Crystal, Space group, Method, Remark, "E_mix (ref. CsAuCl3 and CsAuI3, both I4/mmm) [meV per atom]"
orthorhombic CsAuICl2, Fmmm, MACE-MPA-0 (machine-learned potential), doubtful: the cell and its end members may not have kept one structure, 7.457